DFT (r2SCAN) run on nitrogen at the Σ9 (221)[1-10] symmetric tilt grain boundary in fcc iridium, one solute atom per 0.89 nm² (remark: not checked against measurements) finished: E_seg^FS of an interstitial solute from bulk Ir, solute kept at its as-cleaved position (negative = bound) = -3.16 eV